Computed values

We ran r2SCAN on r2SCAN+rVV10 geometries on a surface Ni atom (bonded to 6 Al and 4 Ni, and to I of the adsorbate; 0.2 Å below the adsorbate-free surface's top heavy atom; one of 3 alike) beside reacted TiI4 (split into I3Ti (on Ni) and I (on Al and Ni)) on bare NiAl (110) substrate (coverage 1.08 per nm²) (remark: other products may be lower) and found that its ground-state QTAIM charge of Ni is -1.52 e, its QTAIM charge of Ni in the presence of the core hole, including the hole's charge is -0.72 e and its initial-state ΔBE(Ni 2p3/2) range across like atoms (max − min) is 0.10 eV.
We ran r2SCAN on r2SCAN+rVV10 geometries on a surface Ni atom (bonded to 4 Si, and to Cl of the adsorbate; 0.2 Å above the adsorbate-free surface's top heavy atom; one of 2 alike) beside intact adsorbed SiMeCl3 on bare NiSi(010), in the setting Pnma, whose b is the shortest axis (coverage 0.89 per nm²) (remark: the thin slab distorts; the surface is metastable, as it has a lower form; at best metastable, as a reacted form is lower) and found that its ground-state QTAIM charge of Ni is -0.31 e, its QTAIM charge of Ni in the presence of the core hole, including the hole's charge is 0.05 e and its initial-state ΔBE(Ni 2p3/2) range across like atoms (max − min) is 0.06 eV.
We ran r2SCAN on r2SCAN+rVV10 geometries on a Ni atom (in C3NiO3; bonded to 3 C, and to 3 Ru of the surface) of the adsorbed product of the step Ni(CO)4 → Ni(CO)3* + CO* on bare Ru(0001) (coverage 0.99 per nm²) (remark: the product may have lower forms) and found that its ground-state QTAIM charge of Ni is 0.36 e, its QTAIM charge of Ni in the presence of the core hole, including the hole's charge is 0.46 e and its change in adsorbate Bader electron population from the ground state to the core-hole state (overestimates electron transfer) is 0.84.
We ran r2SCAN+rVV10 on single Ni atom on Se-deficient freestanding monolayer 1H-MoSe2, one Se atom removed from the top surface (where it lands from below) and found that its Bader charge of Ni is 0.26 e, its atomic moment of nickel by Hirshfeld analysis is 0.00 Bohr magnetons, its total magnetization is 0 Bohr magnetons, its r_min(Ni–Se) is 2.20 Å and its r_min(Ni–Mo) is 2.55 Å.
When an extra Ni atom in organosilicate glass (SiCOH) with two methyl groups to three Si (charge 0, mean over cells) is calculated with r²SCAN (remark: the glass is a bond-switching model; a saddle is unconfirmed), the Bader charge of Ni at the highest-energy point of the migration path is 0.18 e, the saddle-point net spin moment for migration is 0 Bohr magnetons, the NN distance of Ni (migration transition state, TS) is 1.65 Å and the elastic strain energy of the glass network at the migration transition state is 0.81 eV.
When one Ni atom on free-standing graphene with a single C vacancy under 2% biaxial tensile strain (where it lands) is calculated with r2SCAN+rVV10, the Bader charge of Ni is 0.58 e, the atomic moment of nickel by Hirshfeld analysis is 0.00 Bohr magnetons, the total magnetization is 0 Bohr magnetons and the r_min(Ni–C) is 1.78 Å.
When isolated nickel atom on a free-standing hexagonal BN monolayer with a single nitrogen vacancy (where it lands from below) is calculated with r2SCAN+rVV10, the Bader charge of Ni is -0.58 e, the atomic moment of nickel by Hirshfeld analysis is 0.59 Bohr magnetons, the total magnetization is 1 Bohr magnetons and the r_min(Ni–B) is 1.88 Å.
When single Ni atom on free-standing monolayer 1H-WS2 with a V_WS6 vacancy complex (one W and its six S neighbours missing) (where it lands) is calculated with r2SCAN+rVV10, the Bader charge of Ni is -0.05 e, the atomic moment of nickel by Hirshfeld analysis is 1.21 Bohr magnetons, the total magnetization is 4 Bohr magnetons and the r_min(Ni–W) is 2.63 Å.
We ran r²SCAN on nickel at an interstitial site in TiC (Fm-3m, #225) and found that its Bader charge on Ni is 0.08 e, its atomic magnetic moment of nickel is 0.0 Bohr magnetons, its relaxation volume is 16.3 Å³, its shortest nickel-carbon distance is 1.92 Å and its shortest nickel-titanium distance is 2.16 Å.
When (110) cleavage through a layer of substitutional Ni on Fe sites in Fe (Im-3m, #229) (4.55 Ni per nm² or 1 per 4 primitive cells of the plane, neutral cell, cut between atomic planes 1.97 Å apart, with Ni on the relaxed surface after cleaving) is calculated with GGA-PBEsol, the Bader charge on Ni is -0.36 e, the shortest nickel-iron distance is 2.36 Å, the vertical position of Ni with respect to the outermost host atom (positive outward) is -0.12 Å and the atomic magnetic moment of nickel is 0.84 Bohr magnetons.
When nickel on a rhodium site at an antiphase domain boundary lying on (110) in AlRh (Pm-3m, #221) (with a shift of 1/2[1-11], after sliding sideways from the ideal structure) is calculated with r²SCAN, the Bader charge of Ni at the site nearest the fault plane is -1.21 e, the dNN(Ni), site closest to fault plane is 2.505 Å, the net atomic charge of Ni from Bader analysis, far from the fault is -1.24 e, the nearest-neighbor distance of Ni far from the fault is 2.55 Å and the relaxation volume far from the fault is -2.2 Å³.
When Ni migration by the vacancy mechanism in RuAl (Pm-3m) (on Ru's site, paired with a vacancy of Ru) is calculated with r²SCAN, the Bader charge on Ni in the most stable configuration is -1.12 e, the magnetic moment of Ni in the lowest-energy state is 0.0 Bohr magnetons, the ground-state relaxation volume is -4.3 Å³, the nearest nickel-aluminum separation in the lowest-energy state is 2.57 Å and the nearest nickel-ruthenium separation in the lowest-energy state is 2.92 Å.
When interstitial nickel (Ni_i) diffusion in Ta2N (P-31m, #162) is calculated with r²SCAN, the Bader charge on Ni in the most stable configuration is -1.16 e, the magnetic moment of Ni in the lowest-energy state is 0.0 Bohr magnetons, the ground-state relaxation volume is 10.6 Å³, the nearest nickel-tantalum separation in the lowest-energy state is 2.32 Å and the nearest nickel-nitrogen separation in the lowest-energy state is 2.56 Å.
When one Ni atom on defect-free freestanding single-layer 1T-HfS2 (where it lands) is calculated with r2SCAN+rVV10, the Bader charge of Ni is 0.25 e, the atomic moment of nickel by Hirshfeld analysis is 0.00 Bohr magnetons, the total magnetization is 0 Bohr magnetons, the r_min(Ni–S) is 2.16 Å and the r_min(Ni–Hf) is 2.77 Å.
We ran r²SCAN on nickel diffusion via vacancies in Re (P6_3/mmc, #194) (on Re's site, paired with a vacancy of Re) and found that its QB(Ni, TS) from Bader charge analysis is -0.05 e, its μ(Ni) at the transition state is 0.0 Bohr magnetons, its transition-state relaxation volume is -5.6 Å³ and its minimum Ni-Re distance at the transition state is 2.38 Å.
We ran r²SCAN on Ni migration by the interstitial mechanism in Nb2N (P-31m) and found that its QB(Ni, TS) from Bader charge analysis is -0.94 e, its μ(Ni) at the transition state is 0.0 Bohr magnetons, its transition-state relaxation volume is 12.0 Å³ and its minimum Ni-Nb distance at the transition state is 2.10 Å.